Calculated properties

We ran r2SCAN on a neutral vacancy on the Hf sublattice in cubic HfTiMoNi in F$\bar{4}$3m (32-atom supercell) and found that its average outward movement of the atoms coordinating the defect site is -0.081 angstrom and its largest displacement of a host atom is 0.189 angstrom.
We ran r2SCAN on a neutral vacancy on the Ni sublattice in monoclinic Ni$_2$Al$_9$ in P2$_1$/c (44-atom supercell) and found that its average outward movement of the atoms coordinating the defect site is -0.056 angstrom and its largest displacement of a host atom is 0.159 angstrom.
We ran r2SCAN on a neutral Nb vacancy (next to 2 Ge and 12 Nb) in Nb8Ge in Fmmm (36-atom cell) and found that its average outward movement of the atoms coordinating the defect site is -0.056 angstrom and its largest displacement of a host atom is 0.272 angstrom.
When a neutral vacancy on the N sublattice (site 2 of 6) in trigonal YScAlN$_3$ in P3m1 (48-atom supercell) is calculated with r2SCAN, the average outward movement of the atoms coordinating the defect site is 0.101 angstrom and the largest displacement of a host atom is 0.103 angstrom.
When a neutral vacancy on the N sublattice in orthorhombic ScNiNO in Pmmm (32-atom supercell) is calculated with PBEsol, the average outward movement of the atoms coordinating the defect site is 0.031 angstrom and the largest displacement of a host atom is 0.150 angstrom.
When a neutral vacancy on the S sublattice (next to 3 W) in hexagonal TaWS$_4$ in P$\bar{6}$m2 (24-atom supercell) is calculated with r2SCAN+D3(BJ), the average outward movement of the atoms coordinating the defect site is -0.032 angstrom and the largest displacement of a host atom is 0.036 angstrom.
When a neutral vacancy on the Pd sublattice (4-fold site) in tetragonal SrPd$_2$GaSi in P4/nmm (40-atom supercell) is calculated with r2SCAN, the average outward movement of the atoms coordinating the defect site is -0.015 angstrom and the largest displacement of a host atom is 0.076 angstrom.
When a neutral vacancy on the Ge sublattice (site 4 of 5) in monoclinic Ge$_5$Si in P2$_1$ (24-atom supercell) is calculated with r2SCAN, the average outward movement of the atoms coordinating the defect site is -0.145 angstrom and the largest displacement of a host atom is 0.326 angstrom.
When a neutral vacancy on the Sr sublattice (next to 12 Al and 4 Sr) in trigonal ordered Sr$_{0.75}$Ca$_{0.25}$Al$_2$ in P3m1 (36-atom supercell) is calculated with r2SCAN, the average outward movement of the atoms coordinating the defect site is -0.026 angstrom and the largest displacement of a host atom is 0.227 angstrom.
When a neutral Sr vacancy in LiSr4B3N6 in Im-3m (28-atom cell) is calculated with r2SCAN, the average outward movement of the atoms coordinating the defect site is 0.112 angstrom and the largest displacement of a host atom is 0.627 angstrom.
We ran r2SCAN on a neutral Ni-on-Zr antisite (next to 5 As, 1 Ni and 4 Pd) in Zr3Pd3NiAs4 in Pm (33-atom cell) and found that its average outward movement of the atoms coordinating the defect site is -0.017 angstrom and its largest displacement of a host atom is 0.142 angstrom.
When a neutral vacancy on the Ta sublattice in monoclinic Ta$_2$CrS$_6$ in C2/m (36-atom supercell) is calculated with rVV10, the average outward movement of the atoms coordinating the defect site is 0.016 angstrom and the largest displacement of a host atom is 0.304 angstrom.
When a neutral vacancy on the Sn sublattice in tetragonal Mg$_4$AlSn in P4/mmm (24-atom supercell) is calculated with r2SCAN, the average outward movement of the atoms coordinating the defect site is 0.041 angstrom and the largest displacement of a host atom is 0.046 angstrom.
When neutral antisite Pb on the Se sublattice (site 1 of 7) in monoclinic Pb$_5$Sn$_3$SSe$_7$ in Pm (32-atom supercell) is calculated with r2SCAN, the average outward movement of the atoms coordinating the defect site is 0.032 angstrom and the largest displacement of a host atom is 0.182 angstrom.
When a neutral vacancy on the O sublattice (site 1 of 8) in monoclinic ordered Hf$_{0.5}$Zr$_{0.5}$GeO$_4$ in Pm (24-atom supercell) is calculated with r2SCAN, the average outward movement of the atoms coordinating the defect site is -0.023 angstrom and the largest displacement of a host atom is 0.548 angstrom.
When a neutral vacancy on the P sublattice in monoclinic FeNi$_3$P$_2$ in C2/c (24-atom supercell) is calculated with PBEsol, the average outward movement of the atoms coordinating the defect site is 0.019 angstrom and the largest displacement of a host atom is 0.220 angstrom.
When a neutral Mo vacancy (8-fold site) in Ta2Mo3 in I4/mmm (25-atom cell) is calculated with r2SCAN, the average outward movement of the atoms coordinating the defect site is -0.053 angstrom and the largest displacement of a host atom is 0.054 angstrom.
When a neutral vacancy on the S sublattice (next to 2 Sn and 1 Zr) in monoclinic ZrSnS$_4$ in C2/m (36-atom supercell) is calculated with r2SCAN+D3(BJ), the average outward movement of the atoms coordinating the defect site is 0.280 angstrom and the largest displacement of a host atom is 0.304 angstrom.
When a neutral vacancy on the Pt sublattice (site 1 of 4) in tetragonal Mg$_2$Pt$_9$Sn in P4/mmm (24-atom supercell) is calculated with r2SCAN, the average outward movement of the atoms coordinating the defect site is -0.030 angstrom and the largest displacement of a host atom is 0.050 angstrom.
When neutral antisite Hf on the Ga sublattice in tetragonal ordered Hf$_2$In$_{0.5}$Ga$_{0.5}$ in P4/mcc (24-atom supercell) is calculated with r2SCAN, the average outward movement of the atoms coordinating the defect site is 0.054 angstrom and the largest displacement of a host atom is 0.064 angstrom.
When neutral antisite Y on the Sb sublattice (site 2 of 3) in monoclinic Y$_6$AsSb$_5$ in C2/m (36-atom supercell) is calculated with r2SCAN, the average outward movement of the atoms coordinating the defect site is 0.217 angstrom and the largest displacement of a host atom is 0.594 angstrom.
When neutral antisite Sn on the Te sublattice (site 3 of 4) in trigonal Sn$_2$GeSeTe$_2$ in P3m1 (48-atom supercell) is calculated with r2SCAN, the average outward movement of the atoms coordinating the defect site is -0.152 angstrom and the largest displacement of a host atom is 0.178 angstrom.
We ran r2SCAN on a neutral vacancy on the N sublattice in trigonal Ac$_2$NOCl in P3m1 (30-atom supercell) and found that its average outward movement of the atoms coordinating the defect site is 0.096 angstrom and its largest displacement of a host atom is 0.115 angstrom.
When a neutral Pt vacancy (site 1 of 2) in MoVPt2Se8 in P2 (24-atom cell) is calculated with r2SCAN+rVV10, the average outward movement of the atoms coordinating the defect site is -0.039 angstrom and the largest displacement of a host atom is 0.438 angstrom.